With SCAN+rVV10, we obtain for Ta11Cr in Cmmm a calculated Eg of 0.0 eV.
With HLE17, we obtain for In2HfSiO7 in Cm (uniaxial strain ε = -0.8% along [001]) a calculated Eg of 3.8 eV.
Calculations on CaNiSi2 in P63/mmc (-1% uniaxial strain along [0001]) with HSE yield a calculated Eg of 0.0 eV.
Calculations on WMo4Si3 in I4/mcm (shear strain of +2.25% between the [100] and [001] directions) with LDA yield a calculated Eg of 0.0 eV.
With HSE, we obtain for Hf3ZrO8 in P-4m2 a calculated Eg of 6.1 eV.
With LDA, we obtain for HfTi2Te6 in P-31m a calculated Eg of 0.0 eV.
Calculations on Rb3TaS4 in I-43m with HSE03 yield a calculated Eg of 3.4 eV.
Calculations on Nb3VCr2Co2 in Cmmm with r2SCAN-L yield a calculated Eg of 0.0 eV.